AlPO4 (P6422): theory against experiment

Lattice constant c: expt.: 11.05 Å (high-quartz, high-temperature form) | calculated: r2SCAN 11.26 Å
Lattice constant a: expt.: 5.029 Å (high-quartz, high-temperature form) | calculated: r2SCAN 5.115 Å